r2SCAN+D3(BJ) run on KInH2O2 (C2) (remark: doubtful: it includes the strain energy of another functional's geometry) finished: heat of formation = -1.18 eV per atom
PBE run on CuCo5 (P-6m2), +3% biaxial strain in the (0001) plane finished: cell volume per atom = 11.5 Å³/atom